{"formula": "surface reaction MoO2Br2* + SiH3* → MoO2Br* + SiH3Br* on an Mo/Si-terminated (110) slab of tetragonal MoSi2", "xc": "rev-vdW-DF2", "remark": "this method puts whole depositions too far uphill", "reaction energy for separately adsorbed reactants and products [eV]": 0.17}
{"formula": "antipolar orthorhombic (Pbca) Hf0.25Zr0.75O2 with Y on 12.5% of the cation sites and compensating vacancies on 3.12% of the O sites", "case": "stress-free, one quasi-random Zr21Hf7Y4O62 cell", "xc": "DFT-LDA", "remark": "not checked against measurements; a more distorted form of the stress-free polar phase is lower", "energy above the polar orthorhombic phase (Pca2_1) [meV per formula unit]": -20.4}
{"formula": "anatase (titania)", "case": "Co_Ti center, charge -2, spin 3/2, about C2 symmetry, nucleus: Co with 6 O at 2.02 to 2.13 Å, part of the defect and with the most spin", "xc": "PBEsol on HSE06 geometries", "remark": "transition-metal guests' couplings missed their lab check; another electronic state than HSE06's; the orbital term is left out, and may be large", "⁵⁹Co Fermi contact coupling constant [MHz]": -139, "anisotropic ⁵⁹Co hyperfine parameter b (A∥ = a + 2b) [MHz]": -35.3}
{"formula": "β-gallia", "case": "W_Ga center, six-fold coordinated Ga site, charge +2, 1 unpaired spin, without free-carrier scattering, 1e20 cm⁻³, directional average", "xc": "HSE06 (partly with r²SCAN force constants) + T-matrix and Boltzmann transport", "remark": "the same calculation in r2SCAN missed its lab check on dopants that give free carriers; leaves out scattering by the defect's spin or reorientation", "κL (300 K, defect mass perturbation only) [W/mK]": 13.9}
{"formula": "amorphous InGaZnO4 surface with 6.9 OH groups per nm²", "case": "loss peak (mostly the Si-H stretch of SiH3 bonded to O; the higher in wavenumber of 2 such) in the infrared difference spectrum (after less before, reacting groups only, field normal to the surface, 20 cm-1 line width) of the step O-H* + O-SiH3* → (O)2SiH2* + H2 (earlier: SiH3(NiPr2) binds at O-H and loses NiPr2 as HNiPr2), lateral cell size 1.2 nm²", "xc": "r²SCAN+rVV10", "remark": "such values missed their lab check in r2SCAN+rVV10; one small patch, and a learned potential made the glass; the product may have lower forms", "ω_harm [cm^-1]": 2234}
{"formula": "O vacancy with added N near the amorphous HfO2/amorphous SiO2 interface", "case": "5.5 Å into the a-HfO2 from interface 1", "xc": "HISS", "remark": "one site in one model; the passivant doesn't stay bonded at the defect; the defect moves or rebonds away from this site; includes a wider rearrangement of the stack; an unsure charge correction; the same calculation in HSE06 missed its lab check", "(+5/+4) charge transition level above the VBM of amorphous HfO2 [eV]": 2.22}
{"formula": "cubic yttrium(III) oxide", "sg": "#206", "case": "Bi_Y center, charge -1, spin 1/2, on the Y site with 6 O at a mean 2.28 Å, about C3 symmetry, nucleus: Bi with 6 O at 2.37 to 2.61 Å, part of the defect and with the most spin", "xc": "r²SCAN on HSE06 geometries", "remark": "this charge is never the stable one", "spin density integrated over the atom's Voronoi cell [electrons]": 0.452}
{"formula": "rutile germanium oxide", "sg": "#136", "case": "S_O-V_O complex, lowest-energy structure on the migration pathway", "xc": "DFT (PBEsol)", "remark": "a rival form or path lies close; not checked against measurements", "relaxation volume of the defect with charge 0 [Å^3]": 8.9}
{"formula": "Si0.5Ge0.5(100), with OH on each dimer's Si and H on its Ge, on alternate sides of the row", "case": "reacted ZnEt2 (split into C2H5Zn (on Ge and O) and C2H5 (on Si)), coverage 0.82 per nm²", "xc": "r²SCAN on r²SCAN+rVV10 geometries", "remark": "one random arrangement of the alloy; other products may be lower", "adsorption-induced vacuum level shift ΔE_vac (relative to the surface without adsorbate) [eV]": -0.16}
{"formula": "SiO2/GaN stack with interfaces on the polar GaN faces", "case": "O vacancy (charge 0; 1.7 Å into the amorphous SiO2 from the interface at the N face (000-1) of GaN; nearest its centre are Ga at 1.3 Å, Si at 1.4 Å and O at 2.4 Å) in a stack", "xc": "PBEsol on HSE06 geometries", "remark": "atoms' shifts narrowly missed their lab check; one small model of the interface", "initial-state ΔBE(O 1s) due to the defect (single atom, highest ΔBE of 4 site types 2.6 Å from defect center) [eV]": 0.26, "initial-state O 1s binding energy shift due to the defect, for a single atom 2.7 Å from the defect centre [eV]": -0.06, "initial-state N 1s binding energy shift due to the defect, for a single atom 2.8 Å from the defect centre [eV]": -0.03, "initial-state N 1s binding energy shift due to the defect, for a single atom 3.1 Å from the defect centre [eV]": -0.31, "initial-state Si 2p binding energy shift due to the defect, for a single atom 3.1 Å from the defect centre [eV]": -0.09, "initial-state Ga 2p binding energy shift due to the defect, for a single atom 3.3 Å from the defect centre [eV]": -0.12}
{"formula": "fluorinated monoclinic ZrO2 (001) slab, 7.5 bridging F per nm², 5.6 O per nm² replaced by 2 F each", "case": "lateral cell area of 1.07 nm²", "xc": "HSE06//r²SCAN+rVV10", "E_HOMO of the slab's top half (vs. vacuum level) [eV]": -10.37, "CBM of the slab's upper half vs. vacuum [eV]": -4.72}
{"formula": "gas-phase dissociation Hf(vinyl)(NMe2)3⁺ → Hf(vinyl)(NMe2)2 + NMe2⁺ (rearranged)", "xc": "ωB97M-V//ωB97X-D3(BJ)", "remark": "not checked against measurements", "reaction energy for dissociation at 0 K [eV]": 2.80}
{"formula": "reaction RhCp(CO)2(g) + 11/12 O3(g) → Rh(s) + 3/4 CpH(g) + 5/4 CO2(g) + 2 CO(g) + 1/4 H2O(g)", "xc": "r²SCAN+rVV10//rev-vdW-DF2", "remark": "this method missed its lab check, putting depositions too far uphill", "reaction energy from total electronic energies [eV]": -5.81, "free energy change of the reaction at 200 °C, 1 bar of each gas [eV]": -7.42, "free energy change of the reaction at 300 °C, 1 bar of each gas [eV]": -7.74, "free energy change of the reaction at 400 °C, 1 bar of each gas [eV]": -8.06}
{"formula": "near-interface V_Ga for SiO2 on polar-face Al0.25Ga0.75N", "case": "distance into Al0.25Ga0.75N from interface 1 of 5.8 Å, interface 1 being the metal-polar (0001) face of Al0.25Ga0.75N against SiO2, neighbours 4 N", "xc": "HSE06 hybrid DFT", "remark": "one site in one model; a broken-symmetry spin state; this method missed its lab check", "effective Hubbard correlation energy U of the defect at charge 0 [eV]": 0.62}
{"formula": "water-phase oxidation of Ge-H in the SiGe model cluster GeH2(SiH3)-H by H2O2 with HF", "case": "3 extra explicit H2O, preassociated etchant at 1 mol/L, concerted oxidation", "xc": "B3LYP-D4/C-PCM", "remark": "this method missed its lab check; B3LYP-D4 and ωB97M-V disagree, so the saddle may be misplaced; ωB97M-V's barriers for Ge and SiGe are far above those from measured etch rates", "ΔG(lower → upper point) at T = 25 °C using the barrier-determining pair from ωB97M-V [kJ/mol]": 110.7}
{"formula": "aqueous-phase deprotonation step [Au(HSO4)(H2O)] → [Au(SO4)(H2O)]⁻ + H⁺", "case": "ligand, in any protonation state: sulfate", "xc": "ωB97M-V/SMD//B3LYP-D4 with 12 explicit outer waters plus a DLPNO-CCSD(T) correction found without them", "remark": "the same calculation in ωB97M-V/SMD missed its lab check; the method's mean absolute error on like measurements is 1.9 log units; a species often fell apart among outer waters", "ionisation constant pKa at 25 °C": -3.6}